Computed values

| Crystal | Symmetry | Method | Mean first-shell distance at the Si site [Å] |
|---|---|---|---|
| PbSi4O9 | No. 5 | r2SCAN | 1.684 |
| Ge2SiC2 | No. 12 | r2SCAN | 1.971 |